Computed values

formula; symmetry; case; method; remark; result
IrO2; P42/mnm; -2% uniaxial strain along [110]; HSE; -; near-Fermi-level density of states (DOS, window half-width ≈ 0.2 eV) 0.375 states/eV per atom
Cd₃BeSeTe₃; Pmm2; -; GGA-PBEsol; doubtful; "average high-frequency dielectric constant 8.488; long-wavelength refractive index n∞ averaged over polarisation directions 2.913"
BiCu₂LiS₄; I4̄2m; -; HSE; doubtful; calculated band gap Eg 0.25 eV
MgGa2TeSe3; P1; -; r²SCAN; -; CBM effective mass 0.21 m0
AlScY₂S₆; R3; -; r2SCAN+D3(BJ); -; hole effective mass mh* harmonically averaged over directions 0.548 m0
MoTa₂Se₄Te₂; P3m1; -; rVV10; -; atomic volume 24.7 A^3/atom
InLuS₂; P6₃/mmc; -; r²SCAN; -; ΔHf -1.61 eV/atom
Zn₂Mg₂S₃Te; Amm2; at a pressure of 4 GPa; GGA-PBEsol; without LO-TO splitting; highest phonon wavenumber at q = 0 (without LO–TO splitting) 420 cm⁻¹
Na₂KPOS₃; Cm; +4.5% isotropic strain within the (001) plane; GGA-PBEsol; -; "lowest zone-centre optic mode frequency (negative when imaginary) 62.33 cm⁻¹; average high-frequency dielectric constant 3.515; long-wavelength refractive index n∞ averaged over polarisation directions 1.875"
BeCaSSe; P3m1; -; r²SCAN; -; CBM effective mass 0.31 m0
C3H12GaN; R3m; -; rVV10; -; ΔHf -0.13 eV/atom
FeSbO₄; Cmmm; -; r2SCAN+rVV10; -; maximum atom-resolved spin moment 4.101 μ_B
AlIn₅P₄Sb₂; P3m1; -; GGA-PBEsol; -; atomic volume 27.4 A^3/atom
TiMoZr₂Si₄; Pm; -; LDA; doubtful: it includes the strain energy of another functional's geometry; ΔHf -0.74 eV/atom
CaVO3; Cmcm; -; HSE; -; ΔHf -2.95 eV/atom
CoNb₂; I4/mcm; -1.5% isotropic strain within the (110) plane; GGA-PBEsol; without LO-TO splitting; highest phonon wavenumber at q = 0 (without LO–TO splitting) 339 cm⁻¹
antiperovskite Sc3InN; Pm-3m; -3.6% uniaxial strain along [110]; HSE; -; calculated band gap Eg 0.00 eV
PbPtSbO₆; P312; -; MACE-MPA-0 (machine-learned potential); -; ΔHf -1.21 eV/atom
Ga₂NiFe₅; I4/mmm; -; optB86b-vdW; -; magnetic moment 1.48 Bohr magnetons per atom
GaIn₂Ag; Cm; -; PET-OMAD-S (machine-learned potential); without LO-TO splitting; highest phonon wavenumber at q = 0 (without LO–TO splitting) 176 cm⁻¹
ZnK₄Sb₂; R3̄m; +2% isotropic strain within the (101̄0) plane; r²SCAN; -; lowest zone-centre optic mode frequency (negative when imaginary) 27.63 cm⁻¹
Mo₃V₂Nb₄; P3̄m1; -; GGA-PBEsol; without LO-TO splitting; highest phonon wavenumber at q = 0 (without LO–TO splitting) 262 cm⁻¹
Hg₃S₂Se; P4̄m2; -; r²SCAN; -; lowest zone-centre optic mode frequency (negative when imaginary) 10.78 cm⁻¹
NbTl₂FrS₄; I4̄2m; -; GGA-PBEsol; without LO-TO splitting; highest phonon wavenumber at q = 0 (without LO–TO splitting) 421 cm⁻¹